DFT results

TaPd4Zn5 [P4/mmm] was studied in r2SCAN, where its V<sub>zz</sub>(Ta) equals 20.4 ×10²¹ V/m², its asymmetry parameter of the electric field gradient at Ta equals 0.00, its absolute value of eQV_zz/h at the tantalum nucleus equals 1563 MHz and its frequency of the uppermost Ta NQR line equals 335 MHz.

Within r2SCAN, ErCuAs2 [P4/nmm] is found to have a V<sub>zz</sub>(Cu) of 0.99 ×10²¹ V/m², an asymmetry parameter of the electric field gradient at Cu of 0.00, an absolute value of eQV_zz/h at the copper nucleus of 5.27 MHz and a frequency of the uppermost Cu NQR line of 2.64 MHz.

Y<sub>2</sub>IrPt<sub>3</sub>Ge<sub>4</sub> [P-4m2] was studied in r2SCAN, where its V<sub>zz</sub>(Y) equals 3.45 ×10²¹ V/m² and its asymmetry parameter of the electric field gradient at Y equals 0.16.

Within r2SCAN, Pd<sub>12</sub>Pt<sub>3</sub>Al [P4/mmm] is found to have a V<sub>zz</sub>(Al) of -0.41 ×10²¹ V/m², an asymmetry parameter of the electric field gradient at Al of 0.00, an absolute value of eQV_zz/h at the aluminum nucleus of 1.44 MHz and a frequency of the uppermost Al NQR line of 0.431 MHz.